Simulation summary

When Ta at the Σ13 (510) symmetric tilt grain boundary about [001] in bcc Mo (solute coverage of one atom per 0.76 nm²) is calculated with r²SCAN (remark: not checked against measurements), the E_seg^FS (substitutional site in bulk Mo → as-cleaved surface site, negative = bound) is 0.29 eV.
When aluminum at the coincidence-lattice interface between the (110) face of Mo and the (001) face of TiN (one impurity atom per 0.84 nm², near-coincidence match of 12:10 surface cells, in-plane rotation 26.2°, misfit accommodated by straining TiN -1.9% and -4.1%) is calculated with r²SCAN (remark: not checked against measurements; an idealized interface, with no sites tried inside the TiN; the fracture surfaces are metastable), the free-surface segregation energy of a substitutional solute in molybdenum, segregated to the Mo fracture surface (negative if bound) is -1.03 eV.
When Ta segregant at the coincidence interface between Mo(110) and β-Si3N4(0001) (one impurity atom per 1.05 nm², near-coincidence match of 15:2 surface cells, in-plane rotation 19.5°, misfit accommodated by straining Si3N4 3.6% and 1.5%) is calculated with r²SCAN (remark: not checked against measurements; an idealized interface, with no sites tried inside the Si3N4; includes a transfer of charge that parted faces wouldn't have), the solute segregation energy to the free Si3N4 fracture surface relative to a substitutional site in bulk Mo (negative if bound) is 0.21 eV.